Simulation summary

According to r²SCAN+rVV10, the point defect Seᵢ⁰ in Ti₅Se₄ (space group I4/m, no. 87) (27-atom simulation cell, Ti-rich chemical potentials) (remark: doubtful: it includes the strain energy of another functional's geometry) has a formation energy of 5.47 eV. According to r²SCAN, the point defect Si_Ge⁰ (site 3 of 3) in GeSi₃ (space group P3m1, no. 156) (48-atom simulation cell, Si-rich chemical potentials) (remark: doubtful: it includes the strain energy of another functional's geometry) has a formation energy of 0.08 eV. At the MS2 level, a neutral Li interstitial in Li2Si (space group R-3m) (24-atom cell, Si-rich) (remark: doubtful: it includes the strain energy of another functional's geometry) shows a formation energy of -0.41 eV. According to MACE-MPA-0+D3(BJ) (machine-learned potential), the point defect Va_Sr⁰ in BaSrZrGeO₆ (space group F-43m, no. 216) (relative to the pure elements, supercell of 40 atoms) has a formation energy of 7.42 eV. At the SevenNet-0 (machine-learned potential) level, a neutral Ni vacancy (site 4 of 5) in Mn3Co2Ni7 (space group P2/m) (24-atom cell, from the pure elements) shows a formation energy of 1.09 eV. According to r²SCAN, the point defect Va_Sc⁰ in Sc₂InGaN₄ (space group R-3m, no. 166) (relative to the pure elements, supercell of 32 atoms) (remark: doubtful) has a formation energy of 9.38 eV. At the GGA-PBEsol level, the point defect Va_N⁰ in zirconium(III) nitride (space group P6₃/mmc, no. 194) (36-atom simulation cell, N-rich chemical potentials) shows a formation energy of 3.61 eV. According to r²SCAN, a neutral Zr vacancy (site 1 of 2) in Zr3TiN2 (space group Amm2) (24-atom cell, from the pure elements) (remark: doubtful: it includes the strain energy of another functional's geometry) has a formation energy of 3.54 eV. At the GGA-PBEsol level, the point defect Va_Mo⁰ (next to 6 Se) in WMo₃S₄Se₄ (space group P3m1, no. 156) (relative to the pure elements, supercell of 36 atoms) (remark: doubtful: it includes the strain energy of another functional's geometry) shows a formation energy of 4.96 eV. At the PET-OMat-S (machine-learned potential) level, a neutral W-on-Se antisite (site 1 of 4) in TaW2MoSe8 (space group Pmm2) (24-atom cell, from the pure elements) (remark: doubtful: it includes the strain energy of another functional's geometry) shows a formation energy of 4.75 eV. According to PET-OMat-S+D3(BJ) (machine-learned potential), the point defect Moᵢ⁰ in WMoS₄ (space group P-6m2, no. 187) ((0001) biaxial strain ε = -3%, 24-atom cell, relative to the pure elements) has a formation energy of 1.68 eV. At the GGA-PBE level, the point defect Oᵢ⁰ in Zr₂SiGeO₈ (space group I-4, no. 82) (relative to the pure elements, supercell of 24 atoms) (remark: doubtful: it includes the strain energy of another functional's geometry) shows a formation energy of 2.59 eV. According to GGA-PBEsol, the point defect Bi_Au⁰ in cubic Laves phase Au₂Bi (24-atom simulation cell, Bi-rich chemical potentials) (remark: doubtful) has a formation energy of 1.32 eV. According to SevenNet-l3i5 (machine-learned potential), the point defect Va_O⁰ (next to 1 Al and 2 Ga) in Ga₂Al₂GeO₈ (space group C2/m, no. 12) (relative to the pure elements, supercell of 39 atoms) has a formation energy of 4.18 eV. At the GGA-PBE level, the point defect Va_Te⁰ (next to 2 Bi and 1 Sb) in a sheet of BiSbSeTe₂ (relative to the pure elements, supercell of 20 atoms) shows a formation energy of 1.33 eV. At the AM05 level, the point defect Va_B⁰ in MoAlB MAB phase (relative to the pure elements, supercell of 30 atoms) (remark: doubtful: it includes the strain energy of another functional's geometry) shows a formation energy of 1.38 eV. According to optB88-vdW, the point defect Va_C⁰ (next to 6 Ta) in Ta₂NbC₃ (space group P-3m1, no. 164) (relative to the pure elements, supercell of 24 atoms) (remark: doubtful: it includes the strain energy of another functional's geometry) has a formation energy of 1.07 eV. According to GGA-PBE, the point defect Hᵢ⁰ in KTiO₃ (space group Pmm2, no. 25) (relative to the pure elements, supercell of 30 atoms) has a formation energy of -2.02 eV. According to PET-OMat-S+D3(BJ) (machine-learned potential), the point defect Va_B⁰ in AlBNP (space group P3m1, no. 156) (relative to the pure elements, supercell of 36 atoms) has a formation energy of 2.76 eV. At the MACE-MPA-0 (machine-learned potential) level, the point defect Va_Zn⁰ (site 2 of 2) in MgZn₃O₄ (space group Amm2, no. 38) (relative to the pure elements, supercell of 32 atoms) shows a formation energy of 4.47 eV. At the PET-OMAD-S (machine-learned potential) level, the point defect Va_Te⁰ (next to 3 Mo) in MoTaTe₄ (space group P-6m2, no. 187) (relative to the pure elements, supercell of 24 atoms) (remark: doubtful: it includes the strain energy of another functional's geometry) shows a formation energy of 3.17 eV. At the GGA-PBE level, a neutral Si vacancy (site 4 of 5) in GeSi5C5Sn (space group Cm) (36-atom cell, from the pure elements) (remark: doubtful: it includes the strain energy of another functional's geometry) shows a formation energy of -1.10 eV. At the PET-MAD-S 1.6 (machine-learned potential) level, the point defect Va_Se⁰ (site 3 of 4) in a sheet of BiSb₃Se₄Te₂ (relative to the pure elements, supercell of 20 atoms) shows a formation energy of 1.52 eV. At the GGA-PBE level, the point defect Zr_Nb⁰ in Zr₂NbMoC₄ (space group C2/m, no. 12) (relative to the pure elements, supercell of 32 atoms) shows a formation energy of -0.38 eV. At the PBE+D3(BJ) level, the point defect Va_Bi⁰ in BiSbTe₃ (space group R3m, no. 160) (relative to the pure elements, supercell of 35 atoms) (remark: doubtful) shows a formation energy of 1.99 eV. At the r²SCAN level, the point defect Va_Na⁰ (site 2 of 2) in beta-disodium disulfide (32-atom simulation cell, Na-rich chemical potentials) shows a formation energy of 2.71 eV. At the PET-OMat-S+D3(BJ) (machine-learned potential) level, the point defect Va_Te⁰ in Mo₂Se₃Te (space group P3m1, no. 156) (relative to the pure elements, supercell of 24 atoms) shows a formation energy of 2.57 eV. According to PBEsol+D3(BJ), a neutral In vacancy in InGaP2 (space group P3m1) (36-atom cell, from the pure elements) (remark: doubtful: it includes the strain energy of another functional's geometry) has a formation energy of 4.07 eV. At the r²SCAN+D4 level, the point defect Va_Mg⁰ (6-fold site) in hexagonal Laves phase CaMg₂ (36-atom simulation cell, Mg-rich chemical potentials) (remark: doubtful: it includes the strain energy of another functional's geometry) shows a formation energy of 1.15 eV. At the r²SCAN level, the point defect Va_As⁰ in InGaPAs (space group Pmm2, no. 25) (relative to the pure elements, supercell of 32 atoms) shows a formation energy of 2.89 eV. At the MACE-MPA-0 (machine-learned potential) level, a neutral Li interstitial in MgGa2O4 (space group R3m) (28-atom cell, from the pure elements) (remark: doubtful) shows a formation energy of 0.51 eV. According to DFT-LDA, the point defect Moᵢ⁰ in Mo₂SSe₃ (space group P3m1, no. 156) (relative to the pure elements, supercell of 24 atoms) (remark: doubtful: it includes the strain energy of another functional's geometry) has a formation energy of 3.04 eV.